{"compound": "molybdenum", "space_group": "Im3̄m", "system": "unsupported (110) film with a thickness of 1.78 nm, made, 8 atomic layers, with 7.1 F atoms/nm² adsorbed in an ordered layer on the top face", "method": "RPBE on rescaled r²SCAN geometries", "remark": "not checked against measurements", "E_ads per F atom (vs. ½ F₂, negative = exothermic, ZPE excluded) [eV]": -3.79}
{"compound": "tetragonal dimolybdenum nitride", "system": "r2SCAN structure", "method": "r²SCAN", "remark": "the lattice has imaginary phonons at 295 K in one or more functionals", "vF (Fermi-surface average) [×10⁵ m/s]": 4.59}
{"compound": "unsupported ultrathin film of rutile-phase TiO₂ (P42/mnm) consisting of 5 cation planes parallel to (001)", "system": "bare", "method": "HSE06 on r²SCAN+rVV10 geometries", "remark": "not checked against measurements; the k-mesh can miss a band edge", "E_vac − E_VBM averaged over both surfaces [eV]": 6.79, "Eea averaged over the two sides [eV]": 3.36, "theoretical bandgap energy (counting any surface states) [eV]": 3.44}
{"compound": "the aqueous cleavage of the Si-O bond of Si(OH)2-O in the ring Si(OH)2O(SiH2O)3 (a cluster model of SiO2) by HF2⁻", "system": "3 further explicit waters, etchant at 1 mol/L, associative path", "method": "B3LYP-D4/C-PCM", "remark": "this method missed its lab check", "Gibbs free energy at 25 °C of the upper point relative to the lower point (points taken from the ωB97M-V barrier) [kJ/mol]": 53.3}
{"compound": "bare NiSi(010), in the setting Pnma, whose b is the shortest axis", "system": "Cl atom (bonded to Si of the surface; one of 3 alike) of reacted InCl3 (split into In (on Ni) and 3 × Cl (on Si)), coverage 0.89 per nm²", "method": "RPBE ΔSCF on r²SCAN+rVV10 geometries", "remark": "not checked against measurements; the thin slab distorts; the surface is metastable, as it has a lower form; other products may be lower", "Cl 2p3/2 binding energy shift relative to Cl bonded to In in gas-phase InCl₃ (work function of the adsorbate-free surface added) [eV]": -2.44}
{"compound": "O at the fcc Cu Σ9 (221)[11̄0] symmetric tilt GB", "system": "one solute atom per 0.77 nm²", "method": "r²SCAN", "remark": "only its sign was checked against measurements", "Rice-Wang change in cleavage work per impurity atom (negative when embrittling), impurity left in place on cleavage [eV]": -0.92, "change in work of separation per unit area (solute left in its as-cleaved position) [J/m2]": -0.19}
{"compound": "amorphous Al₂O₃ film surface with an areal OH density of 7.2/nm²", "system": "reaction O-H* + MoCl5 → O-MoCl4* + HCl at a full inhibitor layer of phenol (bound by phenol + OH* → C6H5O* + H2O; 3.6 per nm²), 1.11 nm² cell", "method": "HSE06-D3(BJ)//r²SCAN+rVV10", "remark": "not checked against measurements; its electronic state is in doubt; one patch of a glass that a learned potential made; the slab has a lower form", "energy of the adsorbed products relative to the separated reactants [eV]": 1.55, "reaction energy including product desorption, relative to the separated reactants [eV]": -0.04}
{"compound": "TiSi₂(001) (Strukturbericht C54, clean surface)", "system": "surface Ti atom (bonded to 8 Si, and to C of the adsorbate; 0.1 Å below the adsorbate-free surface's top heavy atom) beside reacted GaMe3 (split into C2H6Ga (on Si and Ti) and CH3 (on Si and Ti)), coverage 0.64 per nm²", "method": "PBEsol ΔSCF on r²SCAN+rVV10 geometries", "remark": "its lab check passed, but had no case like this; the thin slab distorts; the surface is metastable, as it has a lower form; its calibration, in a metal, may not carry over; other products may be lower", "Ti 2p3/2 core-level binding energy relative to EF (calibrated against one experimental peak) [eV]": 453.66}
{"compound": "amorphous In-Ga oxide (In:Ga = 1:5)", "system": "O atom (bonded to 1 In and 2 Ga; 2.83 Å from the defect) at an O vacancy holding one H (charge +1; as H on metal; the missing O was bonded to 3 Ga; nearest metals Ga at 1.8 Å, Ga at 2.2 Å, Ga at 2.3 Å, Ga at 2.8 Å and Ga at 3.4 Å)", "method": "LAK on r²SCAN geometries", "remark": "such values missed their lab check; a learned potential made the glass; the sign means little, as η is near 1", "¹⁷O quadrupole coupling C_Q (eQV_zz/h) [MHz]": 5.19}
{"compound": "Ta₂O₅ etching in water (cluster TaO(OH)₂-OTaO(OH)₂, Ta-O bond broken by 2 HF)", "system": "3 further explicit waters, etchant at 1 mol/L, its parts already together, a path on which the metal first binds the new group", "method": "LC-ωPBE-D3(BJ)/SMD//B3LYP-D4", "remark": "this method missed its lab check; in ωB97M-V/SMD it lies below a neighboring minimum, so is no barrier from that side; includes the metal's uptake of water; the metal may hold too few waters; forms with a further bridge, which can be much lower, were left out", "free energy at 25 °C of the third activated complex (2 hydrogen transfers) with the separated reactants taken as zero [kJ/mol]": -100.4, "G(TS6, Ta-O breaking) − G(separated reactants) at 25 °C [kJ/mol]": -113.3}
{"compound": "α-quartz silica", "space_group": "P3₂21", "system": "complex formed by a substitutional fluorine impurity at the oxygen site and a substitutional phosphorus impurity at the silicon site, in its lowest form at each charge", "method": "HSE06", "remark": "not checked against measurements", "lowest eigenvalue of the elastic dipole tensor in charge state 0 (positive for lattice expansion) [eV]": -1.2, "intermediate eigenvalue of the elastic dipole tensor in charge state 0 (positive for lattice expansion) [eV]": 2.0, "largest principal value of the elastic dipole tensor in charge state 0 (positive for lattice expansion) [eV]": 9.1}
{"compound": "the gas-phase dissociative electron attachment e⁻ + NbCl5(AsH3) → NbCl4(AsH3) + Cl⁻", "method": "ωB97M-V//ωB97X-D3(BJ)", "remark": "not checked against measurements", "minimum energy thermochemically required for the reaction at 0 K [eV]": -0.83}